1. zincblende SiGe, migration of the Pd interstitial, an ordered alloy, path: the lowest for long-range travel, charge 0: HSE06 hybrid DFT (remark: not checked against measurements) E_m 0.30 eV, ΔV_m (> 0 if the migration barrier rises under compression) -0.5 Å3, lowest slope of migration energy vs. tensile biaxial strain in the (001) plane among hop orientations 3 meV/%, strain derivative of the migration barrier for biaxial strain in the (001) plane (tensile positive), maximum over orientations 5 meV/%, lowest (signed) strain coefficient of the migration energy among orientations, under uniaxial tension along [110] -11 meV/%, maximum strain derivative of the migration barrier over orientations, uniaxial stress along [110] (tensile strain positive) 16 meV/%
2. diffusion of the Si vacancy along the coincidence interface of C54 TiSi2(001) with bcc Ta(110), matched at 6:15 surface cells, rotated by 10.7°, Ta strained by 1.6% and 0.2%, with a the shortest axis and c the longest: RPBE (remark: the same calculation in r2SCAN missed its lab check; an idealized interface) migration barrier along [110] 1.65 eV, migration energy barrier for the in-plane direction perpendicular to [110] 1.65 eV, minimum migration barrier over directions, relative to the bulk value 1.24 eV, migration barrier in the easiest direction minus the bulk's, plus the segregation energy -0.57 eV
3. Ti2CN [I41/amd], Ag migration by the vacancy mechanism, an ordered alloy, on Ti's site, paired with a vacancy of Ti: r2SCAN meta-GGA (remark: not checked against measurements; activation energies built on it missed their lab check) migration barrier within the (001) plane 4.60 eV, upper-bound activation energy for migration in three dimensions 4.65 eV, peak energy of the highest impurity–vacancy exchange step, measured from the most strongly bound impurity–vacancy pair 3.51 eV
4. TaB2 [P6/mmm], Co migration by the interstitial mechanism: optB86b-vdW on r2SCAN geometries (remark: not checked against measurements) migration barrier within the (001) plane 2.87 eV, 3D migration barrier 3.09 eV, solution energy at the highest saddle point, relative to bulk Co 6.73 eV, true interstitial energy above the ground-state configuration on a host lattice site 2.65 eV, interstitial migration energy E_m along a path that never takes a substitutional site 0.23 eV